Q: What does r2SCAN+U give for gamma-MnO₂ (space group C2/m) (at a temperature of 300 K)?
A: The phonon thermal conductivity along the a axis is 41 W/m·K, the lattice thermal conductivity κ_l in the b direction is 99 W/m·K and the lattice thermal conductivity along the c axis is 37 W/m·K.
Experiment gives MnO2 (α, I4/m) a thermal conductivity of 0.65 W/(m K) (300 K, n-type, hydrothermally synthesized sample).

Q: What does DFT-r2SCAN give for FeGa₂Se₄ (space group P-42m) (at a temperature of 600 K)?
A: The phonon thermal conductivity along the a axis is 5.5 W/m·K, the lattice thermal conductivity κ_l in the b direction is 5.5 W/m·K and the lattice thermal conductivity along the c axis is 4.4 W/m·K.